First-principles data

At the DFT-r2SCAN level, monoclinic Ni₂Cu₅ (C2/c) (cell parameters taken from Pd₂Cu₅) shows a near-Fermi-level density of states (DOS, window half-width ≈ 0.4 eV) of 0.830 states/eV per atom.
At the r2SCAN+rVV10 level, tetragonal La₂Lu₂SiGeO (I4mm) shows a near-Fermi-level density of states (DOS, window half-width ≈ 0.4 eV) of 0.679 states/eV per atom.
At the DFT-r2SCAN level, C6H14AgN4O12 (P-1) (+1% biaxial strain in the (001) plane) (remark: doubtful: the average over energy may be far from the value at the Fermi level itself, and can even change the other way) shows a near-Fermi-level density of states (DOS, window half-width ≈ 0.4 eV) of 0.085 states/eV per atom.
At the DFT-r2SCAN level, tetragonal MgMnCu₄Zn₂ (P4/mmm) ((100)-plane biaxial strain: +3%, cell clamped out of plane) shows a near-Fermi-level density of states (DOS, window half-width ≈ 0.4 eV) of 0.304 states/eV per atom and a largest local magnetic moment (spin contribution) of 4.019 μ_B.
At the r2SCAN+SOC level, hexagonal Ti₃GaN₂ (P6₃/mmc) (at p = 2.5 GPa) shows a near-Fermi-level density of states (DOS, window half-width ≈ 0.4 eV) of 0.462 states/eV per atom.
According to vdW-DF-C09, orthorhombic Ti₂NbNi₃Cu₃Al₃ (Imm2) (at p = 15 GPa) has a near-Fermi-level density of states (DOS, window half-width ≈ 0.4 eV) of 0.348 states/eV per atom.
At the DFT-r2SCAN level, orthorhombic UCo₂Ni₂In (C222₁) shows a near-Fermi-level density of states (DOS, window half-width ≈ 0.4 eV) of 0.988 states/eV per atom and a total energy with respect to the Imm2-ordered phase of -6.092 meV/atom.
According to TM, orthorhombic AgAuAl (Cmcm) has a near-Fermi-level density of states (DOS, window half-width ≈ 0.4 eV) of 0.245 states/eV per atom.
According to DFT-PBEsol, orthorhombic CoFeBi₂O₈ (Cmmm) (+1.5% biaxial strain parallel to (100)) has a near-Fermi-level density of states (DOS, window half-width ≈ 0.4 eV) of 0.467 states/eV per atom, a spin polarization near the Fermi level of -49.23 %, a largest local magnetic moment (spin contribution) of 2.024 μ_B, a strain energy of 4.505 meV/atom and a mean biaxial stress (tension positive) of 4.472 GPa.
According to v2-sregTM, monoclinic PbSn₄HgSe₆ (P2/m) (+3% biaxial strain parallel to (010)) has a near-Fermi-level density of states (DOS, window half-width ≈ 0.4 eV) of 0.193 states/eV per atom.
At the LDA (VWN) level, hexagonal NiCo₅Ge₃ (P6₃/mcm) shows a near-Fermi-level density of states (DOS, window half-width ≈ 0.4 eV) of 1.078 states/eV per atom.
At the DFT-HSE06 level, InSnCu2 (P-3m1) (P-3m1 order with 50% unlike pairs) shows a near-Fermi-level density of states (DOS, window half-width ≈ 0.4 eV) of 0.288 states/eV per atom.